First-principles data

Q: What does r2SCAN+rVV10 give for wurtzite Zn0.67Mg0.33O with Sc on 8.33% of the cation sites and compensating vacancies on 4.17% of the cation sites (stress-free, one quasi-random Zn26Mg16Sc4O48 cell) (remark: not checked against measurements)?
A: The ε11^S (static, ⊥ c) is 7.36 and the c-axis static dielectric constant, strain-clamped is 13.09.

Task: estimate the r2SCAN+rVV10 result for a C atom (bonded to 3 H and C; 6.6 Å above the adsorbate-free surface's top heavy atom) of intact adsorbed Si(OEt)4 on clean Cu(111) (coverage 0.67 per nm²).
Answer: C–H bond length 1.09 Å and carbon–carbon bond length 1.51 Å

Q: What does HISS give for interstitial N near the interface of amorphous SiO2 on amorphous InGaZnO4 (1.8 Å into the amorphous InGaZnO4 from interface 2, bonded to 1 Ga + 2 O at charge +3, bonded to 1 In + 1 O + 1 Si + 1 Zn at charge -1) (remark: one site in one model; not converged with the cell's size; the same calculation in HSE06 missed its lab check)?
A: The (+3/+2) charge transition level above the VBM of amorphous InGaZnO4 is 1.49 eV and the (+2/+1) charge transition level above the VBM of amorphous InGaZnO4 is 2.19 eV.

Task: estimate the optB88-vdW//rev-vdW-DF2 result for Me-amd* + H2O2* → HMe-amd* + OOH* on the Co(0001) surface (HMe-amd: N,N'-dimethylacetamidine, Me-amd: N,N'-dimethylacetamidinate) (remark: the same calculation in rev-vdW-DF2 missed its lab check; a reactant or product has no intact minimum).
Answer: activation energy relative to the separately adsorbed reactants 0.10 eV

Q: What does r2SCAN on r2SCAN+rVV10 geometries give for a free-standing (111) film of 5 cation layers cut from polar orthorhombic (Pca21) HfO2 (polar axis c, with 3 HCl taken up on each face per 45 Å² cell) (remark: not checked against measurements; sensitive to the arrangement of H)?
A: The vacuum level step across the film (positive-polarization side minus negative-polarization side) is -2.32 eV.

Task: estimate the DD-PBE0 on HSE06 geometries result for the (S_N–v_Ga) defect complex in GaN (charge 0, spin 1, about C1 symmetry, nucleus: Ga with 4 N at 1.92 to 1.95 Å, 1.93 Å from the atom with the most spin) (remark: the isotropic part lacks core polarization).
Answer: A_iso(⁶⁹Ga) -48.9 MHz and Ga-69 dipolar hyperfine constant A_dip (A∥ = A_iso + 2A_dip) 0.43 MHz

Q: What does ωB97X-D3(BJ) give for gaseous RhCp(CO)(thf)⁺ (doublet, cation of: carbonyl(cyclopentadienyl)(tetrahydrofuran)rhodium)?
A: The smallest rhodium–carbon internuclear separation (central atom to ligand) is 1.932 Å, the maximum centre-to-ligand Rh–C distance is 2.251 Å, the rhodium–oxygen distance (centre to ligand) is 2.091 Å, the C–Rh–Cg angle (Cg = Cp ring centroid) is 128 °, the θ_C-Rh-O is 96 ° and the Cp(centroid)–Rh–O is 136 °.

Q: What does RPBE//r2SCAN+rVV10 give for the ligand transfer F* + AlH(CH3)2 → H* + AlF(CH3)2, which hands H to a top In atom (originally bonded to 3 O and 3 F) on F-covered bixbyite In2O3(111) with 3.4 F atoms per nm² (1.78 nm² cell) (remark: not checked against measurements; the reagent may bind far more strongly at the surface's O)?
A: The reactant adsorption energy before reaction (negative means binding) is -1.39 eV.

Q: What does r2SCAN give for the (La_Hf–P_Si) defect complex in zircon-type HfSiO4 (in its lowest form at each charge) (remark: not checked against measurements)?
A: The lowest diagonal component of the elastic dipole tensor in its principal axes, for charge state -2 and a Fermi level at the valence band edge (positive if it swells the crystal) is 29.7 eV, the P2 (principal elastic dipole components ordered P1 ≤ P2 ≤ P3, positive = expansive), q = -2, EF = E_VBM is 33.5 eV and the maximum principal elastic dipole, charge -2, EF − E_VBM = 0 (positive for expansion) is 41.9 eV.

Task: estimate the HSE06-D3(BJ)//r2SCAN+rVV10 result for the reaction Y* + Al(C2H5)3(g) → [1 Al in Y's place]* + Y(C2H5)3(g) at a top Y atom (originally bonded to 5 O) on bare bixbyite Y2O3(111) (1.94 nm² cell) (remark: not checked against measurements).
Answer: reaction energy ΔE of the surface conversion 3.33 eV

Task: estimate the HISS result for an O vacancy near the interface of SiO2 on the polar faces of Al0.25Ga0.75N (5.8 Å into the amorphous SiO2 from interface 2, the N face, (000-1), of Al0.25Ga0.75N against SiO2, at a site bonded to 2 Si) (remark: one site in one model; shallow levels aren't counted; a nearby site is lower; a lower state of another sort isn't counted).
Answer: q(EF = E_VBM), Al0.25Ga0.75N 2 e and thermodynamically stable charge state at EF = E_CBM in Al0.25Ga0.75N 0.00 e

Q: What does ωB97X-D3(BJ) give for the reactant-complex minimum on the gas-phase potential energy surface for the silylation AlF3 + Si2Cl6 → Al(SiCl3)F2 + SiCl3F (singlet)?
A: The silicon–fluorine distance for the bond that the reaction forms is 2.93 Å and the Si-F Mayer bond order (bond formed by the reaction) is 0.04.